Simulation summary

In3Ga3N4As2 (P3m1), +1% biaxial strain in the (10-10) plane / PET-OMAD-S (machine-learned potential) / E(ε) − E(0): 1.765 meV per atom / mean in-plane stress σ_∥ (positive = tensile): 1.653 GPa